## Mg₃HgS₄ [P4̄3m], Na on the Mg site (NaMg), 1 in 12
DFT-r2SCAN results
unit-cell parameter a: 5.751 Å
average distance from the dopant site to its 4 nearest neighbors: 2.665 Å
change in average atomic volume: 1.413 %

## SrCa₂V₂O₈ [C2/m]
DFT-PBEsol results
remark: doubtful: two programs disagree under PBEsol
hole effective mass (harmonic mean over directions): 2.426 m_0

## ZnTe [R-3m], neutral Te vacancy, 28-atom cell
r2SCAN+D3(BJ) results
average outward relaxation of the first-neighbor shell around the defect: -0.291 Å
maximum change in position of a host atom: 0.563 Å

## Fe₂Co₂Ni [R3m]
OFR2 results
remark: doubtful: it includes the strain energy of another functional's geometry
formation energy: 0.06 eV per atom

## Ti₂Sn₃S₆Se₄ [C2/m], atomically thin sheet, 2 layers
HSE03 results
WF: 6.15 eV

## TiTaWRu [P4mm], neutral Ta vacancy, 32-atom cell
DFT-r2SCAN results
average outward relaxation of the first-neighbor shell around the defect: -0.031 Å
maximum change in position of a host atom: 0.111 Å

## antimony trisulfide (Sb₂S₃), neutral missing S atom (VS) (3-fold site) in a sheet, 30-atom cell
HSE06@PBE results
calculated widest DOS gap near the Fermi level EF: 1.415 eV
calculated highest occupied to lowest unoccupied eigenvalue gap: 1.415 eV

## In3Al3As4Sb2 [P2], Mg substituting for In (next to 2 As and 2 Sb), 1 in 6
r2SCAN+D4 results
remark: doubtful
calculated widest DOS gap near the Fermi level EF: 0.749 eV